DFT results

C14H12F3NO4 (P-1) / r2SCAN / r2SCAN gap without SOC 2.53 eV